When Mn4Ir2GaSi [P-4m2] is calculated with r²SCAN, the mean Mn Bader volume is 10.6 Å3, the mean Ir Bader volume is 19.8 Å3, the mean Ga Bader volume is 12.6 Å3 and the mean Si Bader volume is 12.6 Å3.

When LaAgSbO [P4/nmm] is calculated with r²SCAN, the spectral width of the indefinite-permittivity range is 0.81 eV and the mean imaginary dielectric constant ε₂ due to interband transitions at wavelengths of 800 to 2500 nm is 9.1.

We ran r²SCAN on SrAu2Al2 [I4/mmm] and found that its average Bader charge of Sr is 1.42 e, its average Bader charge of Au is -1.80 e and its average Bader charge of Al is 1.09 e.

When CrPt2Zn [I4/mmm] is calculated with r²SCAN, the Cr-3d N(E_F) per eV per Cr atom is 1.11, the Pt-5d N(E_F) per eV per Pt atom is 0.38 and the Zn-3d N(E_F) per eV per Zn atom is 0.008.

We ran r2SCAN+rVV10 on CsMgRuCl6 [P312] and found that its electron effective mass in the ab plane is 22 mₑ.

When Y4N2Se2S [C2/m] is calculated with r²SCAN, the shear modulus of elasticity is 43.5 GPa, the Young's modulus (Y) is 110 GPa, the Poisson's ratio σ is 0.26, the density is 4.75 g/cc, the modulus of hydrostatic compression is 74.8 GPa and the universal anisotropy index A^U is 0.70.

When BaGdAgS3 [Cmcm] is calculated with r2SCAN+rVV10, the heat of formation is -1.91 eV per atom.

We ran HSE on CrV3S6 [P1] and found that its theoretical bandgap energy is 0.80 eV.

When Fr2NiI5 [I4mm] is calculated with r2SCAN+U+rVV10, the net magnetic moment μ is 0.12 μ_B/atom.

We ran r2SCAN+U on CeVF6 [C2/m] and found that its theoretical direct gap E_g^dir is 0.82 eV.

We ran r²SCAN on KVO2(SO4) [P212121] and found that its O 2p orbital occupancy per atom is 4.8 and its mean energy of the filled oxygen 2p states measured from the valence band edge is -2.50 eV.

When CaNiGe [P4/nmm] is calculated with r²SCAN (remark: metallic, and in good metals electrons carry most of the heat), the electronic part of the thermal conductivity at 300 K derived from the electrical resistivity via the W–F law is 21 W m⁻¹ K⁻¹, the Pugh ratio (K/G) is 1.76, the P-wave velocity V_P is 4.84 km/s, the v_t is 2.76 km/s, the average sound velocity is 3.06 km/s, the Θ_D is 341 K and the glass limit of κ_lat is 0.81 W m⁻¹ K⁻¹.

We ran r²SCAN on K2NaPbF8 [P2/m] and found that its m_h* (3° from a) is 13 mₑ, its hole mass along the b-axis is 32 mₑ and its hole mass 3° off the ab-plane normal is 37 mₑ.

We ran r2SCAN+rVV10 shifted to the HSE06 gap on H2TeO4 [P21/c] and found that its absorption threshold for vertical transitions at α = 1 μm⁻¹ is 4.47 eV, its theoretical absorption threshold measured from the band-gap energy is 0.63 eV, its absorption threshold for vertical transitions at α = 10 μm⁻¹ is 4.84 eV, its direct absorption coefficient at 589 nm is 0.00 per μm and its η_max of an ideal 0.5 μm thick solar cell (direct transitions only) is 0.0 %.

When MgPa2O6 [Pnnm] is calculated with r2SCAN shifted to the HSE06 gap, the n(0) is 1.96, the optical permittivity ε_opt is 3.86, the optical constant n at 589 nm is 2.01, the optical birefringence (λ → ∞) is 0.055, the birefringence value (Δn) at λ = 589 nm is 0.058 and the Abbe value is 33.

When Mn4AuS8 [F-43m] is calculated with r²SCAN, the μ_Au is -0.11 μB and the μ_Mn is 3.32 μB.

When Fe2MoAl [Fm-3m] is calculated with r²SCAN (remark: metallic, and in good metals electrons carry most of the heat), the Pugh ratio (K/G) is 1.69, the P-wave velocity V_P is 6.13 km/s, the v_t is 3.53 km/s, the average sound velocity is 3.92 km/s, the Θ_D is 496 K and the glass limit of κ_lat is 1.3 W m⁻¹ K⁻¹.

We ran r²SCAN on La2YSc [C2/m] and found that its elastic stiffness C11 is 65.9 GPa, its elastic stiffness C12 is 7.5 GPa, its elastic stiffness C13 is 19.1 GPa, its elastic stiffness C22 is 69.7 GPa, its elastic stiffness C23 is 25.2 GPa and its elastic stiffness C33 is 58.0 GPa.

We ran r²SCAN on delta-NiIn [Pm-3m] and found that its ε_2^inter(0.5 eV) is 0.34, its ε_2^inter(0.75 eV) is 0.42, its ε_2^inter(1 eV) is 2.2, its ε_2^inter(1.25 eV) is 4.4, its ε_2^inter(1.5 eV) is 6.6 and its ε_2^inter(2 eV) is 14.

When Au2TcBr6 [C2/c] is calculated with r2SCAN+rVV10, the energy above the convex hull is 42 meV/atom, the cohesive energy is 2.90 eV per atom, the density is 6.19 g/cc and the DFT+SOC formation energy is -0.307 eV per atom.

We ran HSE on Sc2Br3 [C2/m] and found that its theoretical direct gap E_g^dir is 1.26 eV and its theoretical band-gap energy (incl. SOC) is 1.09 eV.

We ran r²SCAN on AgPt3O6 [Cmmm] and found that its d ln μ/d ln V of the magnetic moment μ is -0.10 and its modulus of hydrostatic compression is 213 GPa.

When V7(PO4)6 [P-1] is calculated with r2SCAN+U, the Pugh ratio (K/G) is 2.02, the P-wave velocity V_P is 7.56 km/s, the v_t is 4.13 km/s, the average sound velocity is 4.60 km/s, the Θ_D is 613 K and the glass limit of κ_lat is 1.8 W m⁻¹ K⁻¹.

When MnP2S6 [C2] is calculated with r2SCAN+rVV10, the mean Mn spin moment together with the spin it induces in its surroundings is 3 μB.